Calculated properties

[PET-OMat-S (machine-learned potential)] ZrTi₂CoSi₄ (Pmm2): formation energy = -0.47 eV/atom